According to GGA-PBEsol, BaSrIrO4 in I4mm (+4.5% shear strain between [100] and [001]) has a mean distance to the nearest neighbour of 2.155 Å, a shortest distance from Ba to its first shell of neighbours of 2.524 Å and a longest distance from Ba to its first shell of neighbours of 2.893 Å.
According to GGA-PBEsol, SnSi3 in P-4m2 (+3.6% shear strain between [100] and [001]) has a mean distance to the nearest neighbour of 2.421 Å, a shortest distance from Si to its first shell of neighbours of 2.375 Å and a longest distance from Si to its first shell of neighbours of 2.575 Å.
At the GGA-PBE level, HfZr2VN4 in Pmm2 (+2.4% uniaxial strain along [010], other dimensions held) shows a mean distance to the nearest neighbour of 2.214 Å, a shortest distance from Hf to its first shell of neighbours of 2.186 Å and a longest distance from Hf to its first shell of neighbours of 2.312 Å.
At the GGA-PBEsol level, monoclinic Zr2HfO6 in C2, #5 (at the lattice parameters of HfTi2O6) shows a mean distance to the nearest neighbour of 1.944 Å and a mean distance from the Zr site to its 4 nearest neighbours of 1.955 Å.
At the GGA-PBEsol level, cubic AuNi7 in Fm-3m, #225 (at the lattice parameters of CuNi7) shows a mean distance to the nearest neighbour of 2.456 Å and a mean distance from the Au site to its 12 nearest neighbours of 2.456 Å.
According to PBE+D3(BJ), rhombohedral SnPbP2 in R3m, #160 (at the lattice parameters of PbSnAs2) has a mean distance to the nearest neighbour of 2.599 Å and a mean distance from the P site to its first shell of neighbours of 2.665 Å.
According to r2SCAN meta-GGA, a sheet of Bi2Se2Te has a mean distance to the nearest neighbour of 2.981 Å, a height between the outermost atoms of 7.110 Å, a lattice constant a of 4.237 Å and a mean distance from the Bi site to its 6 nearest neighbours of 3.027 Å.
According to PBE+D3(BJ), trigonal V2S3Se in P3m1, #156 (at the lattice parameters of Sn2S3Se) has a mean distance to the nearest neighbour of 2.460 Å and a mean distance from the V site to its 6 nearest neighbours of 2.481 Å.
At the GGA-PBEsol level, orthorhombic ZrHf3N4 in Cmmm, #65 (at the lattice parameters of Hf3TiN4) shows a mean distance to the nearest neighbour of 2.209 Å and a mean distance from the Zr site to its 6 nearest neighbours of 2.243 Å.
At the r²SCAN+D3(BJ) level, rhombohedral NbSTe in R3m, #160 (at the lattice parameters of ReSTe) shows a mean distance to the nearest neighbour of 2.548 Å and a mean distance from the Nb site to its 3 nearest neighbours of 2.424 Å.
At the r2SCAN meta-GGA level, hexagonal Ga3InN4 in P63mc, #186 (+3.38% [1-100]/[0001] shear strain) shows a mean distance to the nearest neighbour of 1.971 Å, a shortest distance from In to its first shell of neighbours of 2.120 Å and a longest distance from In to its first shell of neighbours of 2.168 Å.
At the GGA-PBEsol level, cubic Cd3Ni in Pm-3m, #221 (at the lattice parameters of PdCd3) shows a mean distance to the nearest neighbour of 2.942 Å and a mean distance from the Ni site to its 12 nearest neighbours of 2.942 Å.
At the r2SCAN meta-GGA level, TiHf2NbC4 in C2/m (+1.6% biaxial strain in the (100) plane, other dimensions held) shows a mean distance to the nearest neighbour of 2.265 Å, a shortest distance from Hf to its first shell of neighbours of 2.296 Å and a longest distance from Hf to its first shell of neighbours of 2.334 Å.
According to PBE+D3(BJ), 1T-tin diselenide in P-3m1, #164 (biaxially strained by +2% in the (0001) plane, cell otherwise fixed) has a mean distance to the nearest neighbour of 2.751 Å, a shortest distance from Se to its first shell of neighbours of 2.751 Å and a longest distance from Se to its first shell of neighbours of 2.751 Å.
According to GGA-PBE, an atomically thin sheet of Sb2SeTe2 (uniaxial strain ε_xx = +2%, x ∥ shortest lattice vector) has a mean distance to the nearest neighbour of 3.007 Å, a height between the outermost atoms of 7.042 Å, a shortest distance from Te to its first shell of neighbours of 2.999 Å, a longest distance from Te to its first shell of neighbours of 3.014 Å and a transverse strain in the plane of -0.451 %.
At the GGA-PBEsol level, FeCoNi in Imm2 (+2% uniaxial strain along [100], other dimensions held) shows a mean distance to the nearest neighbour of 2.473 Å, a shortest distance from Co to its first shell of neighbours of 2.480 Å and a longest distance from Co to its first shell of neighbours of 2.495 Å.
According to GGA-PBE, L12 AlPt3 (at the lattice parameters of Pt3Ga) has a mean distance to the nearest neighbour of 2.787 Å and a mean distance from the Al site to its 12 nearest neighbours of 2.787 Å.
According to GGA-PBEsol, monoclinic hafnium titanate (HfTiO4) in Pc, #7 (biaxially strained by -2.4% in the (001) plane, cell otherwise fixed) has a mean distance to the nearest neighbour of 1.887 Å, a shortest distance from Hf to its first shell of neighbours of 2.015 Å and a longest distance from Hf to its first shell of neighbours of 2.195 Å.
According to GGA-PBEsol, rock salt sodium hydride (biaxially strained by +1% in the (001) plane, cell otherwise fixed) has a mean distance to the nearest neighbour of 2.397 Å, a shortest distance from H to its first shell of neighbours of 2.397 Å and a longest distance from H to its first shell of neighbours of 2.421 Å.
According to GGA-PBEsol, tetragonal BAlP2 in P-4m2, #115 (+4.5% [110]/[001] shear strain) has a mean distance to the nearest neighbour of 2.096 Å, a shortest distance from Al to its first shell of neighbours of 2.301 Å and a longest distance from Al to its first shell of neighbours of 2.331 Å.
At the GGA-PBEsol level, cubic Au4NF in P-43m, #215 (pressure: 2.5 GPa) (remark: doubtful) shows a mean distance to the nearest neighbour of 2.004 Å and a shortest distance from Au to its first shell of neighbours of 1.973 Å.
At the GGA-PBE level, HfZrNi2Sn2 in R3m (+4.5% biaxial strain in the (11-20) plane, other dimensions held) shows a mean distance to the nearest neighbour of 2.700 Å, a shortest distance from Sn to its first shell of neighbours of 2.705 Å and a longest distance from Sn to its first shell of neighbours of 2.794 Å.
According to GGA-PBE, orthorhombic Ru2CaBaO6 in Imm2, #44 (at the lattice parameters of BaSrRu2O6) has a mean distance to the nearest neighbour of 2.125 Å and a mean distance from the Ca site to its 12 nearest neighbours of 2.842 Å.
According to r2SCAN meta-GGA, an atomically thin sheet of hafnium trisulfide (HfS3) (+1.6% in-plane biaxial strain) has a mean distance to the nearest neighbour of 2.327 Å, a height between the outermost atoms of 5.787 Å, a shortest distance from Hf to its first shell of neighbours of 2.585 Å and a longest distance from Hf to its first shell of neighbours of 2.755 Å.
At the r2SCAN meta-GGA level, TiMoN in I-4m2 (+1.6% biaxial strain in the (001) plane, other dimensions held) shows a mean distance to the nearest neighbour of 2.087 Å, a shortest distance from Mo to its first shell of neighbours of 2.088 Å and a longest distance from Mo to its first shell of neighbours of 2.159 Å.
At the GGA-PBEsol level, rock salt cadmium sulphide (biaxially strained by +4.5% in the (001) plane, cell otherwise fixed) shows a mean distance to the nearest neighbour of 2.703 Å, a shortest distance from Cd to its first shell of neighbours of 2.703 Å and a longest distance from Cd to its first shell of neighbours of 2.824 Å.
According to GGA-PBE, SnSiC2 in P63mc (-1.5% uniaxial strain along [0001], other dimensions held) has a mean distance to the nearest neighbour of 1.954 Å, a shortest distance from C to its first shell of neighbours of 1.853 Å and a longest distance from C to its first shell of neighbours of 2.190 Å.
According to GGA-PBEsol, rhombohedral Sn2ZnSrO6 in R3, #146 (at the lattice parameters of ZnCdSn2O6) has a mean distance to the nearest neighbour of 2.059 Å and a mean distance from the Sr site to its 6 nearest neighbours of 2.467 Å.
At the GGA-PBEsol level, a sheet of GaS (remark: doubtful) shows a mean distance to the nearest neighbour of 2.346 Å and a mean distance from the S site to its 3 nearest neighbours of 2.346 Å.
According to r2SCAN meta-GGA, an atomically thin sheet of thallium(I) oxide (Tl2O) (+3% in-plane biaxial strain) has a mean distance to the nearest neighbour of 2.566 Å, a height between the outermost atoms of 2.966 Å, a shortest distance from Tl to its first shell of neighbours of 2.566 Å and a longest distance from Tl to its first shell of neighbours of 2.566 Å.
According to r2SCAN meta-GGA, cubic barium stannate in Pm-3m, #221 (biaxially strained by +3% in the (111) plane, cell otherwise fixed) has a mean distance to the nearest neighbour of 2.278 Å, a shortest distance from Sn to its first shell of neighbours of 2.109 Å and a longest distance from Sn to its first shell of neighbours of 2.109 Å.
At the rVV10 level, rhombohedral scandium chloride (ScCl3) in R-3, #148 (at the lattice parameters of FeCl3) shows a mean distance to the nearest neighbour of 2.477 Å and a mean distance from the Sc site to its 6 nearest neighbours of 2.478 Å.